Calculated properties

| Formula | Space group | Theory | V/N [A^3/atom] |
|---|---|---|---|
| Rb2MoO3F2 | Pm | r²SCAN | 19.8 |